Simulation summary

According to PBEsol on HSE06 geometries, the B–vacancy complex (B_{Ga}–V_{Ga}) in ZB GaAs (charge -2, spin 1/2, about Cs symmetry, nucleus: As with 4 Ga at 2.45 to 2.48 Å, 3.97 Å from the atom with the most spin, mean of 2 alike) has a CQ(⁷⁵As) of 8.56 MHz and a spin-up minus spin-down electron count in the atom's Voronoi cell of 0.042 electrons.
According to PBEsol, the band of the antisymmetric deformation of CH3 bonded to N (the lower in wavenumber of 2 such; 2 modes per cell) at the reacting site before the step NMe2* → MeN=CH2* + H* (earlier: NMe2 is adsorbed alone) on Ru(0001) with no preadsorbed species (1.0 nm² surface cell) (remark: such values missed their lab check in r2SCAN+rVV10) has an intensity-weighted average harmonic wavenumber of 1281 cm^-1.
At the rev-vdW-DF2 level, the band of the antisymmetric N-H stretch of NH2 bonded to Si (2 modes per cell) at the reacting site after the step N-H* + HfCl4 → N-HfCl3* + HCl on (101)-oriented alpha-cristobalite SiO2 with 4.9 surface NH2 sites per nm² (1.6 nm² surface cell) (remark: one of several forms of this termination; the product may have lower forms) shows a d_avg of the bonds involved in the stretching mode of 1.024 Å.
At the r2SCAN+rVV10 level, t-HfO2:Ho (P42/nmc) with 12.5% Ho on the cation sublattice and 3.12% charge-compensating V_O on the O sublattice (unstressed, disorder represented by a single Hf28Ho4O62 quasirandom cell) (remark: the tetragonal cell is distorted, and is tetragonal only on average; the cell is held, and may deform if free) shows an effective polar vibrational mode frequency of 229 cm^-1.
According to DD-PBE0, hydrogen interstitial in low-density a-InGaZnO4 with a density of 5.24 g cm⁻³ (N = 168 atoms, sample 8, EF − E_CBM = 0, with respect to ½H2) (remark: a learned potential made the glass; the activation energy is too high, to judge by measurements) has an E_form,min + E_mig (long-range), charge +1 of 0.89 eV.
According to r2SCAN, the recoil ejection of Zn from the surface of fluorinated wurtzite ZnO(0001), with 5.6 bridging F per nm² (0 K, 1.08 nm² cell, Zn kicked outward along the normal, 3 Zn-O and 2 Zn-F bonds to the surface, 1.10 Å below the topmost atom) has a mean length of its Zn–O bonds with the surface prior to the kick of 2.03 Å, a mean length of its Zn–F bonds with the surface prior to the kick of 2.18 Å, a q(Zn) of the kicked atom (Bader partitioning, before recoil) of 1.36 e, a mean Bader charge ⟨q_F⟩ of its bonding partners before the recoil of -0.78 e and a mean Bader charge ⟨q_O⟩ of its bonding partners before the recoil of -1.25 e.
According to DD-RSH-CAM, an Al interstitial in cubic CdMg3Te4 [P-43m] (ordered phase of the alloy) (remark: a lower state may be missing; a further charge may be stable; this method missed its lab check) has a maximum stable charge state, q_max of 3 e and a q_min (lowest stable charge state) of -1 e.
At the LAK on r2SCAN geometries level, an O atom (bonded to 3 In and 1 Zn at 2.04 to 2.36 Å) in amorphous In-Zn oxide (In:Zn = 5:1) (defect-free, quenched sample 4) (remark: such values missed their lab check; a learned potential made the glass) shows a ¹⁷O NMR quadrupolar coupling parameter C_Q of 1.71 MHz.
According to r2SCAN+rVV10, carbon-doped polar orthorhombic HfO2 (space group Pca2_1), C on 1.56% of anion sites, compensating V_O on 1.56% of O sites (uniform P → −P switching, O through the cation planes via Pbcm, unstressed Hf32CO62 cell) (remark: not checked against measurements) has a barrier height for polarization switching of 189.6 meV per formula unit, an end-point energy difference of the switching path (final minus initial) at fixed dopant arrangement of 0.1 meV per formula unit and a switched charge density along c divided by two (Ps) of 74.1 μC/cm2.
At the rev-vdW-DF2 level, CHC(O)CHCC* → CHCCHCC* + O* on Al/Ru-terminated RuAl(110) (remark: not checked against measurements) shows a ΔE_rxn (species adsorbed separately) of -0.95 eV.
According to r2SCAN on HSE06 geometries, the Nb–Zr complex (Nb_{Hf}–Zr_{Hf}) in m-HfO2 (charge -1, spin 1, about C1 symmetry, nucleus: Zr with 7 O at 1.99 to 2.28 Å, part of the defect, 3.92 Å from the atom with the most spin) (remark: hardly checked against measurements for such a metal; the isotropic part is numerically unsure by about 3 MHz; the isotropic part lacks core polarization; in a test radical the isotropic part was over 25% off the all-electron value) has an a_iso(⁹¹Zr) of 1.86 MHz.
At the optB88-vdW//rev-vdW-DF2 level, SiH4* on Cl-precovered Ni-terminated δ-Ni2Si(100) (cell axes ordered b < a < c, 5.7 Cl per nm²) (supercell area of 1.05 nm²) (remark: the same calculation in rev-vdW-DF2 missed its lab check on clean surfaces) shows an adsorption energy E_ads (negative = bound) of -1.32 eV and a shift in adsorption energy vs. the clean surface (positive if weaker) of 0.23 eV.